At the r2SCAN+rVV10 level, wurtzite GaN with Lu on 8.33% of the cation sites ((0001) film at -3% biaxial strain, one quasi-random Ga44Lu4N48 cell) shows a mean Born effective charge of Ga (perpendicular to c) of 2.61 e, a mean Born effective charge of Ga (along c) of 2.78 e, a mean Born effective charge of Lu (perpendicular to c) of 2.88 e, a mean Born effective charge of Lu (along c) of 2.98 e, a mean Born effective charge of N (perpendicular to c) of -2.64 e and a mean Born effective charge of N (along c) of -2.80 e.
According to r2SCAN+rVV10, Hf0.5Zr0.5O2 in the tetragonal P42/nmc structure with Ga replacing 12.5% of the cations, charge-balanced by vacancies on 3.12% of the O sites (-2% biaxial strain relative to the polar phase's (111) plane, lowest-energy orientation for this phase, one Hf14Zr14Ga4O62 SQS cell) (remark: the tetragonal cell is distorted, and is tetragonal only on average) has a mean Born effective charge of Ga of 3.29 e, a mean Born effective charge of Hf of 5.21 e, a mean Born effective charge of Zr of 5.27 e and a mean Born effective charge of O of -2.58 e.
At the r2SCAN+rVV10 level, wurtzite GaN co-doped with Zn (16.7% of cation sites) and Ti (16.7% of cation sites) ((0001) film, equibiaxial strain -2%, one SQS realization, cell contents Ga32Zn8Ti8N48) shows a mean Born effective charge of Ga (perpendicular to c) of 2.72 e, a mean Born effective charge of Ga (along c) of 2.86 e, a mean Born effective charge of Zn (perpendicular to c) of 1.87 e, a mean Born effective charge of Zn (along c) of 2.06 e, a mean Born effective charge of Ti (perpendicular to c) of 3.63 e and a mean Born effective charge of Ti (along c) of 3.83 e.
According to r2SCAN+rVV10, wurtzite GaN alloyed with Y at 8.33% of the cation sites ((0001) film, equibiaxial strain 0%, one SQS realization, cell contents Ga44Y4N48) has a mean Born effective charge of Ga (perpendicular to c) of 2.65 e, a mean Born effective charge of Ga (along c) of 2.78 e, a mean Born effective charge of Y (perpendicular to c) of 3.21 e, a mean Born effective charge of Y (along c) of 3.47 e, a mean Born effective charge of N (perpendicular to c) of -2.70 e and a mean Born effective charge of N (along c) of -2.83 e.
At the r2SCAN+rVV10 level, wurtzite Ga0.75Sc0.25N alloyed with B at 8.33% of the cation sites (zero pressure, one Ga32Sc12B4N48 SQS) shows a mean Born effective charge of Ga (perpendicular to c) of 2.69 e, a mean Born effective charge of Ga (along c) of 2.80 e, a mean Born effective charge of B (perpendicular to c) of 2.09 e, a mean Born effective charge of B (along c) of 2.79 e, a mean Born effective charge of Sc (perpendicular to c) of 3.10 e and a mean Born effective charge of Sc (along c) of 3.32 e.
According to r2SCAN+rVV10, wurtzite GaN co-doped with Ca (12.5% of cation sites) and Hf (12.5% of cation sites) (zero pressure, one Ga36Ca6Hf6N48 SQS) has a mean Born effective charge of Ga (perpendicular to c) of 2.70 e, a mean Born effective charge of Ga (along c) of 2.80 e, a mean Born effective charge of Hf (perpendicular to c) of 3.46 e, a mean Born effective charge of Hf (along c) of 3.93 e, a mean Born effective charge of Ca (perpendicular to c) of 2.16 e and a mean Born effective charge of Ca (along c) of 2.26 e.
At the r2SCAN+rVV10 level, monoclinic P21/c ZrO2 with 6.25% cation-site Ga doping and 1.56% of O sites vacant for charge compensation (zero pressure, one Zr30Ga2O63 SQS) shows a mean Born effective charge of Ga of 3.50 e, a mean Born effective charge of Zr of 5.26 e and a mean Born effective charge of O of -2.62 e.
At the r2SCAN+rVV10 level, wurtzite GaN with Gd on 16.7% of the cation sites ((0001) film at -2% biaxial strain, one quasi-random Ga40Gd8N48 cell) shows a mean Born effective charge of Ga (perpendicular to c) of 2.66 e, a mean Born effective charge of Ga (along c) of 2.79 e, a mean Born effective charge of Gd (perpendicular to c) of 3.26 e, a mean Born effective charge of Gd (along c) of 3.45 e, a mean Born effective charge of N (perpendicular to c) of -2.76 e and a mean Born effective charge of N (along c) of -2.90 e.
According to r2SCAN+rVV10, monoclinic (P21/c) ZrO2 where Ga occupies 3.12% of the cation sites and F occupies 1.56% of the anion sites (zero pressure, one Zr31GaO63F SQS) has a mean Born effective charge of Ga of 3.58 e, a mean Born effective charge of Zr of 5.28 e, a mean Born effective charge of O of -2.63 e and a mean Born effective charge of F of -1.53 e.
At the r2SCAN+rVV10 level, wurtzite GaN co-doped with Ca (16.7% of cation sites) and Ti (16.7% of cation sites) ((0001) film, equibiaxial strain +2%, one SQS realization, cell contents Ga32Ca8Ti8N48) shows a mean Born effective charge of Ga (perpendicular to c) of 2.79 e, a mean Born effective charge of Ga (along c) of 2.85 e, a mean Born effective charge of Ca (perpendicular to c) of 2.20 e, a mean Born effective charge of Ca (along c) of 2.37 e, a mean Born effective charge of Ti (perpendicular to c) of 3.47 e and a mean Born effective charge of Ti (along c) of 3.79 e.
At the r2SCAN+rVV10 level, wurtzite GaN alloyed with Lu at 33.3% of the cation sites ((0001) film, equibiaxial strain +3%, one SQS realization, cell contents Ga32Lu16N48) shows a mean Born effective charge of Ga (perpendicular to c) of 2.76 e, a mean Born effective charge of Ga (along c) of 2.83 e, a mean Born effective charge of Lu (perpendicular to c) of 2.82 e, a mean Born effective charge of Lu (along c) of 3.39 e, a mean Born effective charge of N (perpendicular to c) of -2.78 e and a mean Born effective charge of N (along c) of -3.02 e.
At the r2SCAN+rVV10 level, wurtzite GaN alloyed with Gd at 33.3% of the cation sites ((0001) film, equibiaxial strain -3%, one SQS realization, cell contents Ga32Gd16N48) shows a mean Born effective charge of Ga (perpendicular to c) of 2.68 e, a mean Born effective charge of Ga (along c) of 2.82 e, a mean Born effective charge of Gd (perpendicular to c) of 3.30 e, a mean Born effective charge of Gd (along c) of 3.39 e, a mean Born effective charge of N (perpendicular to c) of -2.89 e and a mean Born effective charge of N (along c) of -3.01 e.
At the r2SCAN+rVV10 level, wurtzite GaN co-doped with Zn (16.7% of cation sites) and Zr (16.7% of cation sites) ((0001) film, equibiaxial strain 0%, one SQS realization, cell contents Ga32Zn8Zr8N48) shows a mean Born effective charge of Ga (perpendicular to c) of 2.72 e, a mean Born effective charge of Ga (along c) of 2.83 e, a mean Born effective charge of Zn (perpendicular to c) of 1.92 e, a mean Born effective charge of Zn (along c) of 2.04 e, a mean Born effective charge of Zr (perpendicular to c) of 3.92 e and a mean Born effective charge of Zr (along c) of 4.38 e.
At the r2SCAN+rVV10 level, Ga/Nb co-doped tetragonal Hf0.5Zr0.5O2 (P42/nmc) with 12.5% Ga and 12.5% Nb on the cation sites (zero pressure, one Hf12Zr12Ga4Nb4O64 SQS) (remark: the tetragonal cell is distorted, and is tetragonal only on average) shows a mean Born effective charge of Ga of 3.49 e, a mean Born effective charge of Hf of 5.30 e, a mean Born effective charge of Zr of 5.37 e, a mean Born effective charge of Nb of 6.27 e and a mean Born effective charge of O of -2.61 e.
According to r2SCAN+rVV10, wurtzite GaN co-doped with Sr (4.17% of cation sites) and Zr (4.17% of cation sites) (zero pressure, one Ga44Sr2Zr2N48 SQS) has a mean Born effective charge of Ga (perpendicular to c) of 2.66 e, a mean Born effective charge of Ga (along c) of 2.80 e, a mean Born effective charge of Sr (perpendicular to c) of 2.30 e, a mean Born effective charge of Sr (along c) of 2.41 e, a mean Born effective charge of Zr (perpendicular to c) of 3.81 e and a mean Born effective charge of Zr (along c) of 4.35 e.
According to r2SCAN+rVV10, Ga/Nb co-doped tetragonal HfO2 (P42/nmc) with 12.5% Ga and 12.5% Nb on the cation sites (zero pressure, one Hf24Ga4Nb4O64 SQS) (remark: the tetragonal cell is distorted, and is tetragonal only on average; the cell is held, and may deform if free) has a mean Born effective charge of Ga of 3.47 e, a mean Born effective charge of Hf of 5.26 e, a mean Born effective charge of Nb of 6.19 e and a mean Born effective charge of O of -2.58 e.
According to r2SCAN+rVV10, wurtzite GaN co-doped with Zn (8.33% of cation sites) and Ta (4.17% of cation sites) (zero pressure, one Ga42Zn4Ta2N48 SQS) has a mean Born effective charge of Ga (perpendicular to c) of 2.67 e, a mean Born effective charge of Ga (along c) of 2.80 e, a mean Born effective charge of Zn (perpendicular to c) of 1.90 e, a mean Born effective charge of Zn (along c) of 1.99 e, a mean Born effective charge of Ta (perpendicular to c) of 3.61 e and a mean Born effective charge of Ta (along c) of 4.16 e.
At the r2SCAN+rVV10 level, wurtzite GaN with Mg on 16.7% of the cation sites and Hf on 16.7% of the cation sites ((0001) film at -2% biaxial strain, one quasi-random Ga32Mg8Hf8N48 cell) shows a mean Born effective charge of Ga (perpendicular to c) of 2.66 e, a mean Born effective charge of Ga (along c) of 2.79 e, a mean Born effective charge of Mg (perpendicular to c) of 1.87 e, a mean Born effective charge of Mg (along c) of 2.01 e, a mean Born effective charge of Hf (perpendicular to c) of 3.55 e and a mean Born effective charge of Hf (along c) of 3.81 e.
According to r2SCAN+rVV10, Hf0.5Zr0.5O2 in the tetragonal P42/nmc structure with Ga replacing 6.25% of the cations, charge-balanced by vacancies on 1.56% of the O sites (+1% biaxial strain relative to the polar phase's (111) plane, lowest-energy orientation for this phase, one Hf15Zr15Ga2O63 SQS cell) (remark: the tetragonal cell is distorted, and is tetragonal only on average) has a mean Born effective charge of Ga of 3.29 e, a mean Born effective charge of Hf of 5.21 e, a mean Born effective charge of Zr of 5.33 e and a mean Born effective charge of O of -2.61 e.
At the r2SCAN+rVV10 level, wurtzite GaN with Zn on 16.7% of the cation sites and Ti on 16.7% of the cation sites (stress-free, one quasi-random Ga32Zn8Ti8N48 cell) shows a mean Born effective charge of Ga (perpendicular to c) of 2.75 e, a mean Born effective charge of Ga (along c) of 2.87 e, a mean Born effective charge of Zn (perpendicular to c) of 1.92 e, a mean Born effective charge of Zn (along c) of 2.08 e, a mean Born effective charge of Ti (perpendicular to c) of 3.58 e and a mean Born effective charge of Ti (along c) of 3.92 e.
At the r2SCAN+rVV10 level, wurtzite GaN alloyed with In at 33.3% of the cation sites ((0001) film, equibiaxial strain 0%, one SQS realization, cell contents Ga32In16N48) shows a mean Born effective charge of Ga (perpendicular to c) of 2.69 e, a mean Born effective charge of Ga (along c) of 2.82 e, a mean Born effective charge of In (perpendicular to c) of 2.78 e, a mean Born effective charge of In (along c) of 2.96 e, a mean Born effective charge of N (perpendicular to c) of -2.72 e and a mean Born effective charge of N (along c) of -2.86 e.
According to r2SCAN+rVV10, wurtzite GaN alloyed with La at 33.3% of the cation sites ((0001) film, equibiaxial strain +2%, one SQS realization, cell contents Ga32La16N48) has a mean Born effective charge of Ga (perpendicular to c) of 2.75 e, a mean Born effective charge of Ga (along c) of 2.79 e, a mean Born effective charge of La (perpendicular to c) of 3.87 e, a mean Born effective charge of La (along c) of 4.02 e, a mean Born effective charge of N (perpendicular to c) of -3.12 e and a mean Born effective charge of N (along c) of -3.20 e.
According to r2SCAN+rVV10, wurtzite GaN alloyed with Sb at 33.3% of the cation sites (zero pressure, one Ga32Sb16N48 SQS) has a mean Born effective charge of Ga (perpendicular to c) of 2.93 e, a mean Born effective charge of Ga (along c) of 2.98 e, a mean Born effective charge of Sb (perpendicular to c) of 2.91 e, a mean Born effective charge of Sb (along c) of 3.72 e, a mean Born effective charge of N (perpendicular to c) of -2.92 e and a mean Born effective charge of N (along c) of -3.23 e.
According to r2SCAN+rVV10, wurtzite GaN ((0001) film at -2% biaxial strain) has a mean Born effective charge of Ga (perpendicular to c) of 2.60 e, a mean Born effective charge of Ga (along c) of 2.76 e, a mean Born effective charge of N (perpendicular to c) of -2.60 e and a mean Born effective charge of N (along c) of -2.76 e.
At the r2SCAN+rVV10 level, wurtzite GaN with Y on 33.3% of the cation sites (stress-free, one quasi-random Ga32Y16N48 cell) shows a mean Born effective charge of Ga (perpendicular to c) of 2.71 e, a mean Born effective charge of Ga (along c) of 2.77 e, a mean Born effective charge of Y (perpendicular to c) of 3.19 e, a mean Born effective charge of Y (along c) of 3.44 e, a mean Born effective charge of N (perpendicular to c) of -2.87 e and a mean Born effective charge of N (along c) of -3.00 e.
According to r2SCAN+rVV10, wurtzite GaN with Zn on 16.7% of the cation sites and Hf on 16.7% of the cation sites ((0001) film at 0% biaxial strain, one quasi-random Ga32Zn8Hf8N48 cell) has a mean Born effective charge of Ga (perpendicular to c) of 2.71 e, a mean Born effective charge of Ga (along c) of 2.83 e, a mean Born effective charge of Zn (perpendicular to c) of 1.92 e, a mean Born effective charge of Zn (along c) of 2.04 e, a mean Born effective charge of Hf (perpendicular to c) of 3.58 e and a mean Born effective charge of Hf (along c) of 4.07 e.
At the r2SCAN+rVV10 level, wurtzite GaN co-doped with Zn (12.5% of cation sites) and Ti (12.5% of cation sites) (zero pressure, one Ga36Zn6Ti6N48 SQS) shows a mean Born effective charge of Ga (perpendicular to c) of 2.72 e, a mean Born effective charge of Ga (along c) of 2.84 e, a mean Born effective charge of Ti (perpendicular to c) of 3.52 e, a mean Born effective charge of Ti (along c) of 3.94 e, a mean Born effective charge of Zn (perpendicular to c) of 1.91 e and a mean Born effective charge of Zn (along c) of 2.11 e.
At the r2SCAN+rVV10 level, wurtzite GaN alloyed with In at 16.7% of the cation sites ((0001) film, equibiaxial strain 0%, one SQS realization, cell contents Ga40In8N48) shows a mean Born effective charge of Ga (perpendicular to c) of 2.66 e, a mean Born effective charge of Ga (along c) of 2.79 e, a mean Born effective charge of In (perpendicular to c) of 2.76 e, a mean Born effective charge of In (along c) of 2.95 e, a mean Born effective charge of N (perpendicular to c) of -2.68 e and a mean Born effective charge of N (along c) of -2.82 e.
At the r2SCAN+rVV10 level, polar o-Hf0.5Zr0.5O2 co-doped on the cation sublattice with Ga (12.5%) and Ta (12.5%) (zero pressure, one Hf12Zr12Ga4Ta4O64 SQS) shows a mean Born effective charge of Ga of 3.60 e, a mean Born effective charge of Hf of 5.27 e, a mean Born effective charge of Zr of 5.32 e, a mean Born effective charge of Ta of 6.20 e and a mean Born effective charge of O of -2.60 e.
At the r2SCAN+rVV10 level, wurtzite GaN co-doped with Mg (4.17% of cation sites) and Zr (4.17% of cation sites) (zero pressure, one Ga44Mg2Zr2N48 SQS) shows a mean Born effective charge of Ga (perpendicular to c) of 2.65 e, a mean Born effective charge of Ga (along c) of 2.78 e, a mean Born effective charge of Mg (perpendicular to c) of 1.88 e, a mean Born effective charge of Mg (along c) of 1.98 e, a mean Born effective charge of Zr (perpendicular to c) of 3.70 e and a mean Born effective charge of Zr (along c) of 4.20 e.
According to r2SCAN+rVV10, wurtzite Ga0.75Sc0.25N alloyed with Gd at 4.17% of the cation sites (zero pressure, one Ga34Sc12Gd2N48 SQS) has a mean Born effective charge of Ga (perpendicular to c) of 2.70 e, a mean Born effective charge of Ga (along c) of 2.78 e, a mean Born effective charge of Sc (perpendicular to c) of 3.05 e, a mean Born effective charge of Sc (along c) of 3.33 e, a mean Born effective charge of Gd (perpendicular to c) of 3.22 e and a mean Born effective charge of Gd (along c) of 3.48 e.
According to r2SCAN+rVV10, monoclinic (P21/c) ZrO2 with Ga on 6.25% of the cation sites and F on 3.12% of the anion sites (stress-free, one quasi-random Zr30Ga2O62F2 cell) has a mean Born effective charge of Ga of 3.57 e, a mean Born effective charge of Zr of 5.26 e, a mean Born effective charge of O of -2.61 e and a mean Born effective charge of F of -1.53 e.